Calculated properties

Ga vacancy with added H near the interface of amorphous SiO2 on amorphous InGaZnO4 (model 2), 2.4 Å into the amorphous InGaZnO4 from interface 1 by HSE (remark: one site in one model; a metastable level; the glass itself may hold the carrier; the defect moves or rebonds away from this site; includes a wider rearrangement of the stack; this method missed its lab check) → (+2/+1) charge transition level above the VBM of amorphous InGaZnO4 1.78 eV
an O vacancy with added N near the interface of amorphous Al2O3 on amorphous InGaZnO4, 2.4 Å into the amorphous InGaZnO4 from interface 1 by TASK (remark: one site in one model; a nearby site is lower; a lower state of another sort isn't counted; includes a wider rearrangement of the stack; its depth differs with its charge; the same calculation in HSE06 missed its lab check) → (+3/+2) charge transition level above the VBM of amorphous InGaZnO4 1.36 eV
hydrogen interstitial close to the amorphous HfO2/amorphous InGaZnO4 interface, 1.9 Å into the amorphous InGaZnO4 from interface 1, bonded to 1 O at charge +1, bonded to 1 O at charge -1 by HSE (remark: one site in one model; one charge is only metastable; the glass itself may hold the carrier; the H stays a proton, with its electrons on the stack's own atoms; a charge may be bound only by the small cell; this method missed its lab check) → (0/-1) charge transition level above the VBM of amorphous InGaZnO4 3.03 eV, (0/-1) charge transition level below the CBM of amorphous InGaZnO4 -0.41 eV, (0/-1) charge transition level above the VBM of amorphous HfO2 2.78 eV, (0/-1) charge transition level below the CBM of amorphous HfO2 2.78 eV